First-principles data

## Co substituting for Al at the (101)[010] symmetric tilt grain boundary in θ-CuAl2, 1.08 solute atoms per nm²
PBEsol + Landauer transport results
remark: the same calculation in r2SCAN missed its lab check on pure metals' clean boundaries; a lower structure of the clean boundary exists; what a magnetic solute adds depends strongly on the functional; the functionals differ on the solute's moment; may not be converged; its magnetic state is unsure
specific resistance of the spin-up channel: 1.37 fΩ m²
specific resistance, ↓ spin channel only: 1.37 fΩ m²